Crystal	Space group	Case	Method	Result
beryllium cadmium tin arsenide (BeCdSn2As4)	I-42m	-	r²SCAN	atomic volume 25.0 Å³/atom
intermetallic Mo2Cr3Fe	R-3m	-1.5% uniaxial strain along [11-20]	PET-OMat-S (machine-learned potential)	strain-induced change in total energy 1.966 meV/atom; applied uniaxial stress (σ > 0 for tension) -3.358 GPa